Simulation summary

compound	case	method	remark	result
a single Bi adatom at a B step (with a triangular microfacet) of Hf(0001)	-	r²SCAN+rVV10	this method missed its lab check on metal adatoms; the slab's magnetism may be an artefact	adsorption energy at the step's foot, from the free atom (negative if bound) -4.780 eV
amorphous indium gallium zinc oxide with an atomic ratio of In:Ga:Zn = 2:1:3	O atom (bonded to 2 In and 2 Zn; 2.80 Å from the defect) at an O vacancy (charge 0; the missing O was bonded to 2 In, 1 Ga and 1 Zn; nearest metals In at 2.3 Å, In at 2.4 Å, Zn at 2.5 Å, Ga at 3.0 Å and Zn at 3.2 Å)	LAK on r²SCAN geometries	such values missed their lab check; a learned potential made the glass	quadrupole coupling C_Q of ¹⁷O 2.47 MHz
germanium (Ge)	nearest-neighbor N_Ge–In_Ge pair, net spin moment: 0 μB for charge 0, 1 μB for charge -1	HISS	depends on the cell's size; such values missed their lab check	relaxation energy (charge 0, from the geometry of charge -1) 0.04 eV; Huang Rhys factor (charge 0, from the geometry of charge -1) 2.1; effective phonon energy (charge 0, along the 0/-1 configuration coordinate) 17 meV; relaxation energy (charge -1, from the geometry of charge 0) 0.03 eV; Huang Rhys factor (charge -1, from the geometry of charge 0) 1.9; effective phonon energy (charge -1, along the 0/-1 configuration coordinate) 16 meV
hydroxylated m-HfO2(001) at a bridging OH coverage of 7.6 nm⁻²	B atom (bonded to 3 Cl, and to O of the surface) of intact adsorbed BCl3, θ = 0.95 nm⁻²	HSE06 ΔSCF on r²SCAN+rVV10 geometries	its lab check passed, but had no case like this	core-level B 1s binding energy (from the vacuum level of the adsorbate-free surface, calibrated to one measured line) 197.94 eV